Simulation summary

bare (0001)-oriented cobalt surface, surface Co atom (bonded to H and 9 Co, and to S of the adsorbate; 0.1 Å above the adsorbate-free surface's top heavy atom) beside the adsorbed product of the step EtSH → SEt* + H* (EtSH dissociates at a bond to H), surface coverage 1.19 nm⁻²
functional: RPBE ΔSCF on r2SCAN+rVV10 geometries
remark: its lab check passed, but had no case like this; the product may have lower forms; about the mean of a spin-split line
cobalt 2p3/2 core-electron binding energy shift (ΔCEBE) from the same level in the substrate: -0.10 eV

bare CoSi2(111), ending in a Si-Co-Si trilayer, surface Co atom (bonded to H and 7 Si; 0.6 Å below the adsorbate-free surface's top heavy atom) beside reacted H2Se (split into HSe (on Co and Si) and H (on Co)), coverage 0.91 per nm²
functional: PBEsol ΔSCF on r2SCAN+rVV10 geometries
remark: its lab check passed, but had no case like this; other products may be lower
cobalt 2p3/2 core-electron binding energy shift (ΔCEBE) from the same level in the substrate: 0.01 eV